Calculated properties

According to HSE, a (10-10) slab of SnMn3 (around 9 angstroms thick, outermost tin swapped out for platinum) has an average DOS within approximately ±0.2 eV of the Fermi level of 0.317 states/eV per atom, a DOS spin polarization near EF of -20.67 % and a maximum site-projected spin moment of 4.153 μB.
At the r²SCAN level, a PdNbZr2(1 1 0) slab (P4/mmm, tetragonal) (4.7 Å thick film) shows a vacuum work function of 3.77 eV.
According to r²SCAN, Ni4Hf4Si5Ge3 (Cm, monoclinic) has a B0 of 162 GPa.
At the MACE-MPA-0 (machine-learned potential) level, cubic CdO2 (Pa-3) shows an enthalpy of formation of -0.71 eV atom⁻¹.